A surface Ta atom (bonded to 5 N, and to Cl and Zr of the adsorbate; 0.5 Å below the adsorbate-free surface's top heavy atom; one of 2 alike) beside intact adsorbed ZrCl4 on bare cubic TaN(100), distorted (coverage 0.65 per nm²) was studied in PBEsol ΔSCF on r²SCAN+rVV10 geometries (remark: its lab check passed, but had no case like this; the thin slab distorts; the surface is metastable, as it has a lower form; the slab is probably too thin, so it may be 0.4 eV off), where its EB(Ta 4f7/2) − EB(substrate Ta 4f7/2) equals -0.20 eV.